First-principles data

At the transition-state theory on ωB97M-V//r2SCAN+rVV10 level, the reaction [C5H7O2]* + Ru(chd)(CO)3 → [C5H7O2]Ru(chd)(CO)2* + CO (Ru(chd)(CO)3 = tricarbonyl(1,3-cyclohexadiene)ruthenium) at a full inhibitor layer of acetylacetone (enol) (bound by Hacac + NH2* → C5H7O2* + NH3; 3.4 per nm²) on NH<sub>2</sub>/NH-terminated amorphous Si<sub>3</sub>N<sub>4</sub> (4.3 NH<sub>2</sub>/nm², 4.3 NH/nm²) (at a gas pressure of 10 Pa, in a 1.16 nm² simulation cell) (remark: not checked against measurements; its edge-sharing tetrahedra may be unusually reactive; one patch of a glass that a learned potential made; the slab has a lower form; with estimated vibrations) shows an Arrhenius activation energy for product desorption into the gas phase at 250 °C of 0.14 eV and a log10 of the desorption rate constant of the gaseous product in s⁻¹ at 250 °C of 12.6.
According to r2SCAN+rVV10, a 6-atom Ti cluster on the bare α-Al<sub>2</sub>O<sub>3</sub>(0001) surface (no chemical reaction with the support) (remark: this method missed its lab check; the program warned about an electronic state; the flat form isn't level) has an energy of the heaped or upright form less the flat-lying form of -0.01 eV.
According to DFT (r2SCAN), a free-standing 1.86 nm thick (111) film of Cu in Fm-3m (9 atomic layers, with 9 O atoms/nm² adsorbed in an ordered layer on the top face, 300 K, current along [10-1], by projection on atomic spheres) (remark: magnetic here, unlike the bulk, perhaps spuriously; functionals differ widely on its moments) has a ballistic conductance projected onto the O adsorbate, normalized to the total of 3.9 %, a fraction of the ballistic conductance carried by layer 1 from the top of 9.1 %, a fraction of the ballistic conductance carried by layer 2 from the top of 9.7 %, a fraction of the ballistic conductance carried by layer 3 from the top of 10.9 %, a fraction of the ballistic conductance carried by layer 4 from the top of 11.1 % and a fraction of the ballistic conductance carried by layer 5 from the top of 11.0 %.
According to r2SCAN+rVV10, a surface O atom (bonded to 2 Hf, and to Mo of the adsorbate; 0.3 Å below the adsorbate-free surface's top heavy atom) beside intact adsorbed MoO2Cl2 on surface-fluorinated monoclinic HfO<sub>2</sub>(001) bearing 7.6 bridging fluorine atoms per square nanometer (adsorbed at a surface density of 0.95 × 10¹⁴ per cm²) (remark: one of several forms of this termination; the surface is metastable, as it has a lower form; partly dissociated, with a bond stretched by over 18%) has a distance from O to its nearest bonded Hf neighbour of 2.06 Å, a longest O-Hf bond distance of 2.08 Å and an O(surface)-Mo(adsorbate) bond distance of 1.94 Å.
According to LAK, Y4PtGa12 in Im-3m (r2SCAN structure) has a Sharvin conductance per unit area through the (001) plane of 0.267 ×10¹⁵ S/m², a Sharvin conductance per unit area through the (110) plane of 0.266 ×10¹⁵ S/m² and a Sharvin conductance per unit area through the (111) plane of 0.272 ×10¹⁵ S/m².
At the LAK on r2SCAN geometries level, the 3C polytype of SiC (F-43m) with nitrogen substituting for 6.25% of the carbon at a dopant density of 3.0×10²¹ cm⁻³ (periodic neutral impurities, r2SCAN lattice of the undoped host, spin-orbit coupling neglected) (remark: not checked against measurements) shows an E<sub>F</sub> − E<sub>C</sub> (undoped host with the same number of electrons in jellium) of 0.952 eV.
According to DFT (r2SCAN), a Ga atom (bonded to 4 O; to 5 O without the defect; 2.62 Å from the defect) at interstitial H (charge -1; as a hydroxyl; nearest metals Ga at 2.3 Å, Ga at 2.6 Å, Ga at 2.7 Å, In at 2.8 Å and Ga at 3.1 Å) in amorphous In-Ga oxide (In:Ga = 1:2) (remark: such values missed their lab check; a learned potential made the glass; metals trap two of the electrons, and in HSE06 such forms are almost never as stable as charge +1; includes a lasting rearrangement of the glass) has a ⁷¹Ga quadrupole coupling C_Q (eQV_zz/h) of 33.7 MHz and a quadrupole asymmetry parameter η of 0.20.
According to HSE06 ΔSCF on r2SCAN geometries, an O atom (neighbours Ga at 1.98 Å (which has 5 O), Zn at 1.99 Å (4 O), In at 2.08 Å (5 O), In at 2.20 Å (6 O)) in a-InGaZnO (In:Ga:Zn = 3:1:1) (quenched structure 1, no defects) (remark: not checked against measurements; a learned potential made the glass) has an O 1s XPS binding energy shift vs. the mean over O atoms in the defect-free film of -0.14 eV.
According to r2SCAN+rVV10, polar orthorhombic (Pca21) HfO2 with uncompensated vacancies on 1.56% of the O sites (stress-free, Hf32O63 cell) (remark: not checked against measurements) has a mean strain-clamped static permittivity, electronic plus ionic of 21.0, a ⟨ε<sub>∞</sub>⟩ of 4.90, a static dielectric tensor component ε<sub>11</sub> at fixed strain, with 1 along the long axis a of 18.8, a low-frequency dielectric constant along [010], clamped cell of 22.8 and an ε<sub>33</sub>^S (static, polar axis c) of 21.4.
At the r2SCAN+rVV10 level, monoclinic (P21/c) HfO2 with Si on 6.25% of the cation sites (clamped to the polar phase's (111) plane at +1% biaxial strain, in its own lowest orientation, one quasi-random Hf30Si2O64 cell) (remark: not checked against measurements; the monoclinic phase is strongly distorted) shows a mean strain-clamped static permittivity, electronic plus ionic of 27.4, an ε<sub>zz</sub>(0) at fixed strain, z along the film normal, long axis ≈55° and twofold axis ≈55° from z, z within its acute angle of 23.6, a ⟨ε<sub>∞</sub>⟩ of 4.49, a smallest principal component of the clamped static dielectric tensor of 16.5, an intermediate principal static dielectric constant at constant strain of 25.1 and a largest principal static ε<sub>r</sub> at constant strain of 40.7.
According to harmonic transition-state theory on RPBE//rev-vdW-DF2, cyclo[CCHCHCHCHCH](ads) → CHCHCHCCHCH(ads) on Ru(10-11) has a log₁₀ of the forward rate constant k<sub>f</sub> (s⁻¹) at 200 °C of 2.2, a log₁₀ of the forward rate constant k<sub>f</sub> (s⁻¹) at 300 °C of 4.1, a log₁₀ of the forward rate constant k<sub>f</sub> (s⁻¹) at 400 °C of 5.5 and a log₁₀ of the backward rate constant k<sub>b</sub> (s⁻¹) at 300 °C of 3.5.
At the r2SCAN-D4/SMD//B3LYP-D4 with no outer waters level, the complexation equilibrium [SnCl<sub>5</sub>(H<sub>2</sub>O)]⁻(aq) + Cl⁻(aq) ⇌ [SnCl<sub>6</sub>]²⁻(aq) + H<sub>2</sub>O (remark: the same calculation in ωB97M-V/SMD missed its lab check; the method's mean absolute error on like measurements is 8.8 log units) shows a log K for binding at 25 °C of 5.5.